Simulation summary

With r2SCAN ΔSCF, we obtain for a Zr atom (bonded to 6 O at 2.05 to 2.26 Å and 1 F at 2.25 Å; bonded to the added F; 3.0 Å into the orthorhombic Hf0.5Zr0.5O2 from the electrode's outer plane that the polarization points away from) at interstitial F (2.1 Å into the orthorhombic Hf0.5Zr0.5O2 from the electrode's outer plane that the polarization points away from) in a stack of TiN(111)/Hf₀.₅Zr₀.₅O₂ (orthorhombic)/TiN(111) + 5.6 O/nm² (remark: atoms' shifts narrowly missed their lab check; one small model of the interface; the oxide has a head-to-head domain wall; a final state screened by an electron from the metal, up to 1 eV under the poorly screened one; the oxide's binding energies are probably too high) a Zr 3d XPS binding energy difference (solid vs. Fermi level minus gas-phase ZrF₄ vs. vacuum level) of -9.10 eV.